Formula; Space group; Theory; Remark; Energy of formation [eV per atom]
orthorhombic V2Rh3; Immm; MS-B86bl; -; -0.40
hexagonal Ga5Si; P-62m; PET-MAD-S 1.6 (machine-learned potential); -; 0.29
tetragonal K2LiScI2Br4; I4/m; DFT (LDA); doubtful: it includes the strain energy of another functional's geometry; -1.88
tetragonal VGe2; I4/mmm; PET-OMat-S (machine-learned potential); -; -0.11
rhombohedral MoAl5; R-3c; MS1; -; -0.24
monoclinic LuTaS4; C2/c; BEEF-vdW; doubtful: it includes the strain energy of another functional's geometry; -1.34
Ga2AlB2Sb5; Cm; DFT (LDA); doubtful: it includes the strain energy of another functional's geometry; 0.19
monoclinic Ba4Mg3ZnAl2; Cm; hybrid DFT (HSE06); -; -0.12
Sc2Ni3Rh3B4; Cmmm; DFT (r2SCAN); -; -0.60
monoclinic HfTi3C2; Pm; N12; -; -0.67
orthorhombic VAg; Pmma; MACE-MPA-0 (machine-learned potential); -; 0.41
Hg2MgTe3; Imm2; r2SCAN+SOC; doubtful: it includes the strain energy of another functional's geometry; -0.49
tetragonal Y4Ti4Ga3Ge; I4mm; DFT-PBEsol; -; -0.52
tetragonal MgGa4; I4/m; DFT-PBEsol; -; -0.07
orthorhombic Y4GaAs5; Imm2; OFR2; -; -0.90
hexagonal CePdAs; P6_3/mmc; hybrid DFT (HSE06); -; -1.73
rhombohedral CsRb2SbF6; R3; mBEEF; -; -2.80
orthorhombic Sr2AgMg; Amm2; MS-PBEl; -; -0.16
CsRbLi3Br5; Cm; PET-OMat-S+D3(BJ) (machine-learned potential); -; -1.88
monoclinic SbPTeSe2; Cm; r2SCAN+rVV10; doubtful: it includes the strain energy of another functional's geometry; -0.05
orthorhombic NbMoSi; Fmmm; hybrid DFT (HSE06); -; -0.48
rhombohedral Pb3Ge2S2Se3; R3m; r2SCAN+rVV10; -; -0.47
Hg5S2Se2Te; Imm2; AM05; doubtful: it includes the strain energy of another functional's geometry; -0.17
monoclinic ScGaAu2O6; P2/m; DFT-PBEsol; -; -1.42